First-principles data

Calculations on Ir_2/F-TiN(111) (full F layer on the next N sites) (lowest-energy isomer located, incl. any surface reaction) with RPBE (remark: the same calculation in r2SCAN+rVV10 missed its lab check; it reacts with the surface, and a lower structure may well be missing; an idealized termination) yield a binding energy per atom relative to isolated adatoms (positive = bound) of 0.14 eV, an E$_{form}$ per atom (vs. bulk metal) of 2.32 eV and an E$_b$ = (E$_{slab}$ + n E$_{atom}$ − E$_{cluster}$/slab)/n of 4.21 eV.
Calculations on Rh_3 on clean AlN(10$\bar{1}$0) (lowest-lying isomer found, unreacted with the support) with r2SCAN+rVV10 (remark: this method missed its lab check) yield a binding energy per atom relative to isolated adatoms (positive = bound) of 0.64 eV, a binding energy of one atom to the rest of the adsorbed cluster, relative to an isolated adatom (positive if bound) of 0.92 eV, an E$_{form}$ per atom (vs. bulk metal) of 1.78 eV and an E$_b$ = (E$_{slab}$ + n E$_{atom}$ − E$_{cluster}$/slab)/n of 4.01 eV.
With DFT-PBEsol, we obtain for a 3-atom Ti nanocluster on a single-layer 1T-HfS$_2$ nanosheet (lowest-lying isomer found, unreacted with the support) (remark: the same calculation in r2SCAN+rVV10 missed its lab check; a cluster changed between flat and heaped in this method) a binding energy per atom relative to isolated adatoms (positive = bound) of -0.05 eV, a binding energy of one atom to the rest of the adsorbed cluster, relative to an isolated adatom (positive if bound) of -0.01 eV, an E$_{form}$ per atom (vs. bulk metal) of 0.54 eV and an E$_b$ = (E$_{slab}$ + n E$_{atom}$ − E$_{cluster}$/slab)/n of 5.28 eV.
With DFT-PBEsol, we obtain for supported Mo_6 cluster on bare β-phase Mo$_2$N(001) (lowest-lying isomer found, unreacted with the support) (remark: the same calculation in r2SCAN+rVV10 missed its lab check) a binding energy per atom relative to isolated adatoms (positive = bound) of 0.92 eV, a binding energy of one atom to the rest of the adsorbed cluster, relative to an isolated adatom (positive if bound) of 1.38 eV, an E$_{form}$ per atom (vs. bulk metal) of 1.33 eV and an E$_b$ = (E$_{slab}$ + n E$_{atom}$ − E$_{cluster}$/slab)/n of 5.79 eV.
With rev-vdW-DF2, we obtain for Ag_2/h-BN monolayer (lowest-lying isomer found, unreacted with the support) (remark: the same calculation in r2SCAN+rVV10 missed its lab check; a cluster changed between flat and heaped in this method) a binding energy per atom relative to isolated adatoms (positive = bound) of 0.91 eV, a binding energy of one atom to the rest of the adsorbed cluster, relative to an isolated adatom (positive if bound) of 1.83 eV, an E$_{form}$ per atom (vs. bulk metal) of 1.66 eV and an E$_b$ = (E$_{slab}$ + n E$_{atom}$ − E$_{cluster}$/slab)/n of 1.10 eV.
With DFT-PBEsol, we obtain for Cu_5 on clean ZrN(100) (lowest-lying isomer found, unreacted with the support) (remark: the same calculation in r2SCAN+rVV10 missed its lab check) a binding energy per atom relative to isolated adatoms (positive = bound) of 0.85 eV, a binding energy of one atom to the rest of the adsorbed cluster, relative to an isolated adatom (positive if bound) of 1.51 eV, an E$_{form}$ per atom (vs. bulk metal) of 0.88 eV, an E$_b$ = (E$_{slab}$ + n E$_{atom}$ − E$_{cluster}$/slab)/n of 3.20 eV and an E_3 + E_2 − E$_N$ (adsorbed clusters, N the total number of atoms) of 1.67 eV.
Calculations on a 3-atom Mo cluster on bare C54-TiSi2(001) (lowest-lying isomer found, unreacted with the support) with RPBE (remark: the same calculation in r2SCAN+rVV10 missed its lab check; rests on an intact structure that is metastable against reacting with the surface; the thin slab distorts; the surface is metastable, as it has a lower form) yield a binding energy per atom relative to isolated adatoms (positive = bound) of 0.53 eV, a binding energy of one atom to the rest of the adsorbed cluster, relative to an isolated adatom (positive if bound) of 0.89 eV, an E$_{form}$ per atom (vs. bulk metal) of 1.31 eV and an E$_b$ = (E$_{slab}$ + n E$_{atom}$ − E$_{cluster}$/slab)/n of 4.34 eV.
Calculations on 5-atom In cluster on α-cristobalite SiO$_2$(101) with 4.9 F per 100 Å² (lowest-lying isomer found, unreacted with the support) with rev-vdW-DF2 (remark: the same calculation in r2SCAN+rVV10 missed its lab check) yield a binding energy per atom relative to isolated adatoms (positive = bound) of 1.15 eV, a binding energy of one atom to the rest of the adsorbed cluster, relative to an isolated adatom (positive if bound) of 1.54 eV and an E$_b$ = (E$_{slab}$ + n E$_{atom}$ − E$_{cluster}$/slab)/n of 1.42 eV.
With r2SCAN+rVV10, we obtain for graphene-supported Ta_5 cluster (lowest-lying isomer found, unreacted with the support) (remark: this method missed its lab check) a binding energy per atom relative to isolated adatoms (positive = bound) of 3.33 eV, a binding energy of one atom to the rest of the adsorbed cluster, relative to an isolated adatom (positive if bound) of 4.78 eV, an E$_{form}$ per atom (vs. bulk metal) of 3.22 eV, an E$_b$ = (E$_{slab}$ + n E$_{atom}$ − E$_{cluster}$/slab)/n of 5.09 eV and an E_3 + E_2 − E$_N$ (adsorbed clusters, N the total number of atoms) of 6.22 eV.
With DFT-PBEsol, we obtain for supported Au_4 cluster on bare β-phase Si$_3$N$_4$(0001) (lowest-lying isomer found, unreacted with the support) (remark: the same calculation in r2SCAN+rVV10 missed its lab check; the surface is metastable, as it has a lower form) a binding energy per atom relative to isolated adatoms (positive = bound) of 0.68 eV, a binding energy of one atom to the rest of the adsorbed cluster, relative to an isolated adatom (positive if bound) of 0.69 eV, an E$_{form}$ per atom (vs. bulk metal) of 0.38 eV, an E$_b$ = (E$_{slab}$ + n E$_{atom}$ − E$_{cluster}$/slab)/n of 3.35 eV and an E_2 + E_2 − E$_N$ (adsorbed clusters, N the total number of atoms) of 0.33 eV.
Calculations on Au4/W(110) (lowest-lying isomer found, unreacted with the support) with r2SCAN+rVV10 (remark: this method missed its lab check; a larger cell may hold a lower, longer shape) yield a binding energy per atom relative to isolated adatoms (positive = bound) of 0.04 eV, a binding energy of one atom to the rest of the adsorbed cluster, relative to an isolated adatom (positive if bound) of 0.09 eV, an E$_{form}$ per atom (vs. bulk metal) of -0.43 eV, an E$_b$ = (E$_{slab}$ + n E$_{atom}$ − E$_{cluster}$/slab)/n of 4.25 eV and an E_2 + E_2 − E$_N$ (adsorbed clusters, N the total number of atoms) of 0.07 eV.
Calculations on W_3 cluster on the clean α-MoO$_3$(010) surface (lowest-lying isomer found, unreacted with the support) with r2SCAN+rVV10 (remark: this method missed its lab check; an atom lies within the surface; may include a change of the surface itself; rests on an intact structure that is metastable against reacting with the surface) yield a binding energy per atom relative to isolated adatoms (positive = bound) of -0.35 eV and a binding energy of one atom to the rest of the adsorbed cluster, relative to an isolated adatom (positive if bound) of -0.47 eV.